Mg2NiSi [P63/mmc], (11-20) slab, 6.1 Å thick film / LDA / calculated band gap 0.00 eV
ScSbO4 [P21/c], (001) slab, 5.3 Å thick film / HISS / calculated band gap 4.88 eV
HfBiTe [R-3m], sheet, 4 layers / rev-vdW-DF2 / calculated band gap 0.00 eV
BaPdO3 [P63mc], (10-10) surface, 14.7 Å film / HSE06 / calculated band gap 3.26 eV